According to r²SCAN+rVV10, MoOF4 adsorbed on clean (100)-oriented TiN surface (lateral cell area: 1.16 nm²) has a shortest O–Ti distance between the molecule and the surface (O in the molecule, Ti in the surface) of 1.79 Å, a shortest F–Ti distance between the molecule and the surface (F in the molecule, Ti in the surface) of 1.99 Å, a shortest Mo–N distance between the molecule and the surface (Mo in the molecule, N in the surface) of 2.11 Å, a largest relative Mo–O bond length change (elongation) in the adsorbed molecule of 18 % and a q_Bader of the adsorbed molecule of -1.66 e.